Computed values

gaseous CrI2, name: chromium diiodide by ωB97M-V//ωB97X-D3(BJ) (remark: spin-contaminated) → energy change on relaxation and rearrangement of the cation after vertical ionization -0.29 eV
gaseous FeI2, name: iron diiodide by ωB97M-V//ωB97X-D3(BJ) (remark: a ground state's spin is unsure) → ΔE_relax (cation, neutral geometry → cation geometry) -0.10 eV
gaseous AlH(OMe)2, name: hydridodimethoxoaluminium by ωB97M-V//ωB97X-D3(BJ) → ΔE_relax (cation, neutral geometry → cation geometry) -0.53 eV
gaseous Ir(cod), name: (1,5-cyclooctadiene)iridium by ωB97M-V//ωB97X-D3(BJ) → ΔE_relax (cation, neutral geometry → cation geometry) -0.14 eV, energy of the relaxed anion relative to the anion at the neutral geometry -0.07 eV